## BiKSe2 in R3m, rhombohedral, at 1.5 gigapascals
r²SCAN results
unit cell dimension a: 4.205 Å
c lattice constant: 23.21 Å
calculated density: 5.689 g/cm^3
average nearest-neighbor distance ⟨d_NN⟩: 3.023 Å
shortest bond length from Se to its first coordination sphere: 2.946 Å
first-shell Se bond distance (max.): 3.300 Å